gas-phase reaction NbF4(SH) → NbF4 + SH | a collision-limit estimate on CCSD(T)//PBE0-D3(BJ) (remark: not checked against measurements) | upper-bound log10 k(p→∞) at 200 °C, with k in s⁻¹: -11.6 | upper-bound log10 k(p→∞) at 300 °C, with k in s⁻¹: -6.5 | upper-bound log10 k(p→∞) at 400 °C, with k in s⁻¹: -2.9
tetragonal Hf$_{0.5}$Zr$_{0.5}$O$_2$:Te (P42/nmc, Te at 12.5% of cations), 0 GPa, Hf$_{14}$Zr$_{14}$Te$_4$O$_{64}$ quasirandom supercell, single configuration | r2SCAN+rVV10 (remark: not checked against measurements; the tetragonal cell is distorted, and is tetragonal only on average) | pseudocubic short-axis length: 5.118 Å | b$_{pc}$ (a$_{pc}$ ≤ b$_{pc}$ ≤ c$_{pc}$): 5.137 Å | longest pseudocubic lattice parameter: 5.233 Å
tetragonal Ca$_5$Ge$_3$ (calcium germanide) in I4/mcm, cell and coordinates from the r²SCAN meta-GGA | LAK + Boltzmann transport with a constant mean free path (remark: the same calculation in r2SCAN missed its lab check; the structure isn't fully relaxed; its Fermi surface is small, so slight doping could change this greatly) | single-band carrier concentration at 295 K from the absolute value of the mean R$_H$: 0.418 ×10²² cm⁻³ | ratio of Hall mobility to mean free path (in nm) at 295 K: 0.769 cm²/(V s)
Cl$_2$ on H-terminated Si$_{0.5}$Ge$_{0.5}$(100)-(2×1), with one H per dimer atom, coverage 0.82 per nm², reacted: split into Cl (on Ge) and Cl (on Si), 1 Cl-Cl bond opened | ωB97M-V//r2SCAN+rVV10 (remark: not checked against measurements; one random arrangement of the alloy; other products may be lower) | reactive adsorption energy E$_{ads}$ vs. gas-phase adsorbate (more negative = stronger binding): -3.50 eV
beta-silicon nitride, substitutional Ge impurity at the N site (Ge$_{\mathrm{N}}$), charge -2, spin 1/2, on the N site with 3 Si at a mean 1.74 Å, about Cs symmetry, nucleus: N with 3 Si at 1.74 to 1.75 Å, 2.67 Å from the atom with the most spin | DFT-HSE06 (remark: this charge is never the stable one) | nitrogen-14 hyperfine interaction tensor eigenvalue closest to zero: 1.78 MHz | ¹⁴N A-tensor eigenvalue of intermediate magnitude: 1.80 MHz | largest-magnitude principal component of the nitrogen-14 hyperfine interaction: 4.78 MHz | core polarisation term of the ¹⁴N isotropic HFCC: -0.75 MHz
HfZrO4 in Pc, F on O's site next to Si on Hf's site, polar orthorhombic phase, Hf and Zr in alternate (001) planes, charge +1, on the O site with 2 Hf at 2.04 to 2.13 Å and 1 Zr at 2.17 Å | DFT-r2SCAN (remark: such values missed their lab check, which had only other elements) | defect-induced change in the 3d binding energy of one zirconium atom 3.3 Å from the center of the defect (initial-state model, relative to the perfect crystal): 0.11 eV | defect-induced change in the 3d binding energy of one zirconium atom 3.6 Å from the center of the defect (initial-state model, relative to the perfect crystal): 0.41 eV
solid Zr(C9H20N3)2Cl2 (C9H20N3 has SMILES CCN=C([N-]C(C)(C)C)N(C)C), molecular crystal, space group P21/c, 4 formula units per primitive cell, an ordered model of a disordered crystal | r2SCAN+rVV10//rev-vdW-DF2 (remark: the same calculation in rev-vdW-DF2 missed its lab check on differences between like compounds) | static-lattice sublimation energy: 168.8 kJ mol⁻¹ | latent heat of sublimation at 298 K, estimated by subtracting 2RT from the static energy: 163.8 kJ mol⁻¹
cubic aluminum nitride (AlN) in F$\bar{4}$3m, B_Al at the (111) intrinsic stacking fault, charge state 0, relative to its bulk site | HSE06 on r2SCAN geometries (VASP) (remark: not checked against measurements) | site energy ΔE in a hexagonal (h) stacking environment, 0.3 Å from the centre of the planar defect towards the cation-terminated face: -0.073 eV | relative energy of the site in a hexagonally stacked layer 2.2 Å from the fault centre towards the anion-terminated face: -0.055 eV
RuAl(110) (clean surface), surface Ru atom (bonded to 6 Al and 4 Ru, and to 2 C of the adsorbate; 0.2 Å above the adsorbate-free surface's top heavy atom; one of 2 alike) beside reacted Mo(CO)6 (split into C5MoO5 (on Al and Ru) and CO (on Al and Ru)), at a coverage of 1.00/nm² | r2SCAN ΔSCF on r2SCAN+rVV10 geometries (remark: its lab check passed, but had no case like this; its calibration, in a metal, may not carry over; other products may be lower) | Ru 3d5/2 BE (vs. E$_F$, one-point calibration to experiment): 279.11 eV
hexagonal intermetallic Al$_3$Ir in P6$_3$/mmc, vacancies created by randomly removing Ir atoms, 6.2 defects per 100 lattice sites, i.e. 25% of the Ir sublattice, static lattice, directionally averaged | r2SCAN + Kubo-Greenwood on PBEsol geometries (remark: not checked against measurements; the perfect host distorts too; many defects may have changed form on relaxing) | ρ$_{res}$: 185 μΩ-cm | concentration-normalised residual resistivity of the defects: 30 μΩ cm per % of sites
Si2N2O in Cmc21, O on N's site next to interstitial H, charge +1, spin 1/2, about C1 symmetry, nucleus: O with 2 Si at 1.60 to 1.65 Å, 2.34 Å from the atom with the most spin | DD-PBE0 on HSE06 geometries (remark: this charge is never the stable one) | isotropic hyperfine parameter a for ¹⁷O: -26.7 MHz | ¹⁷O dipolar hyperfine coupling T (A∥ = a$_{iso}$ + 2T): -5.16 MHz | ¹⁷O quadrupole coupling constant: -5.52 MHz | net spin within the atom's Voronoi cell: 0.029 electrons
MoOF$_4$* → MoF$_4$* + O* on Mo(321) | RPBE//rev-vdW-DF2 (remark: this method puts whole depositions too far uphill) | reaction energy for separately adsorbed reactants and products: -1.07 eV
the gas-phase reaction [Sn(NEtMe)2]2 → 2 Sn(NEtMe)2 | a collision-limit estimate on ωB97M-V//PBE0-D3(BJ) (remark: not checked against measurements) | upper-bound log10 k(p→∞) at 200 °C, with k in s⁻¹: 5.3 | upper-bound log10 k(p→∞) at 300 °C, with k in s⁻¹: 7.8 | upper-bound log10 k(p→∞) at 400 °C, with k in s⁻¹: 9.6
monolayer MoTe$_2$ with an adsorbed Rh_4 cluster, lowest-energy geometry found, no chemical reaction with the support | r2SCAN+rVV10 (remark: this method missed its lab check; rests on an intact structure that is metastable against reacting with the surface) | detachment energy of one atom to an isolated adatom: 1.39 eV
CCN on Ni/Si-terminated NiSi(111) | rev-vdW-DF2 | sum of net atomic Bader charges over the adsorbate: -3.09 e | adsorption-induced work function change at a coverage of one adsorbate per 1.16 nm²: 0.06 eV | highest unscaled harmonic adsorbate frequency ω$_{max}$: 1233 cm-1
melt-quenched amorphous InGaZnO$_4$ (quench rate 270 K/ps), O atom (bonded to 1 In, 2 Ga and 1 Zn; 3.82 Å from the defect) at interstitial H (charge -1; as H on metal; nearest metals Zn at 1.7 Å, In at 1.8 Å, Ga at 2.5 Å, Zn at 3.3 Å and Zn at 3.3 Å) | DFT-r2SCAN (remark: such values missed their lab check; a learned potential made the glass; usually not the lowest form at this charge) | ¹⁷O C_Q: 2.18 MHz | EFG tensor asymmetry: 0.83
gas-phase dissociative ionization e⁻ + Cu(acac)(SMe2) → Cu(SMe2) + acac⁺ (rearranged) + 2 e⁻, acac: acetylacetonato | r2SCAN-D4//ωB97X-D3(BJ) (remark: not checked against measurements) | thermochemical threshold at 0 K: 12.67 eV
cyclo[CH(O)CHCHCHCHCH]* → C$_6$H$_6$* + O* on Ru(0001) | RPBE//rev-vdW-DF2 (remark: not checked against measurements) | reaction energy for separately adsorbed reactants and products: -1.23 eV
dissociative (e,2e) reaction of gas-phase GaH$_3$(C$_2$H$_4$) leading to neutral GaH$_2$(C$_2$H$_4$) and the H⁺ ion | r2SCAN-D4//ωB97X-D3(BJ) (remark: not checked against measurements) | thermochemical threshold at 0 K: 16.38 eV
beta-gallium(III) oxide in C2/m, interstitial N atom (N$_{\mathrm{i}}$), charge +2, spin 1/2, about C1 symmetry, nucleus: O with 1 N at 1.35 Å and 2 Ga at 2.00 to 2.21 Å, 1.35 Å from the atom with the most spin | r2SCAN on HSE06 geometries | ¹⁷O quadrupole coupling constant: -11.9 MHz | net spin within the atom's Voronoi cell: 0.141 electrons
zinc-blende gallium(III) phosphide, interstitial C atom (C$_{\mathrm{i}}$) | DD-RSH-CAM (remark: a lower state may be missing; this method missed its lab check) | (+/0) CTL above the VBM: 1.03 eV | donor ionization energy (+/0): 1.28 eV | acceptor ionization energy (0/-): 1.59 eV | (0/-) CTL below the CBM: 0.72 eV | (-/2-) CTL above the VBM: 1.94 eV | (-/2-) CTL below the CBM: 0.37 eV
bare W(110), ordered monolayer of the carboxylic acid C3H6O2 (R-COOH → RCOO* + ½ H2, R = ethyl), 3.54 molecules per nm², 1 per cell | rev-vdW-DF2 (remark: not checked against measurements; a carboxylate has bent over, and binds through its carbon too) | reaction energy per molecule relative to the uncoated surface and gas-phase molecules (negative = favorable): -2.22 eV | area-normalized reaction energy with respect to the uncoated substrate and the vapor (negative values favorable): -7.8 eV/nm²
SiCl on Ir(111) | rev-vdW-DF2 | minimum bond length from adsorbed-species silicon to surface iridium: 2.33 Å | d_Si–Cl of the adsorbed species: 2.04 Å
H loss from AlH(N(CH$_3$)$_3$)* to form Al(N(CH$_3$)$_3$)* + H* on IrAl(110) (Al/Ir-terminated) | rev-vdW-DF2 (remark: this method missed its lab check; a bond is so stretched that an adsorbate may be little more than its pieces) | forward activation barrier from the adsorbed reactant: 0.08 eV